Calculated properties

With r2SCAN+rVV10, we obtain for orthorhombic Te₅Ti (Cmcm) a work of adhesion W_ad on MgO(001) (r2SCAN+rVV10) of 0.22 J/m^2.